Computed values

* CaZn₁₁ [I4₁/amd, no. 141]: LDA DOS near E_F (about ±0.4 eV) 0.190 states/eV per atom